First-principles data

DFT (r2SCAN) predicts that BCo6MnNi6 in R-3 has a density of 8.58 g/cm³, an energy above competing phases of 139 meV/atom, a cohesive energy of 4.69 eV/atom and a states at Fermi level of 0.92 per eV per atom.